Calculated properties

Formula & Symmetry & System & Theory & Remark & top zone-centre optical mode [1/cm] \\
\hline
Zr$_{5}$Ta & P-62m, No. 189 & using the Ti$_{5}$Ta cell parameters & HSE & without LO-TO splitting & 278 \\
Ti$_{3}$Te$_{2}$ & I4/mmm, No. 139 & - & HSE06+D3(BJ) & without LO-TO splitting & 320 \\
BaSrS2O8 & R-3 & at 5 GPa & GGA-PBEsol & without LO-TO splitting & 1157 \\
Ir$_{2}$TiAl$_{4}$ & R-3m, No. 166 & using the Ir$_{2}$CuAl$_{4}$ cell parameters & GGA-PBEsol & without LO-TO splitting & 418 \\